DFT results

Formula & Theory & Nearest-neighbour distance to Te at the saddle point for the most facile hop [Å] & h_TS of the easiest hop (zero at the clean surface's outermost atom) [Å] & net Bader charge at the saddle point of the lowest-energy hopping path [e] & Adatom local spin magnetic moment, magnitude, by Hirshfeld analysis at the saddle of the minimum-barrier hop [Bohr magnetons] \\
\hline
isolated Ru adatom on single-layer MoTe2 & r²SCAN+rVV10 & 2.50 & 1.54 & 0.06 & 1.74 \\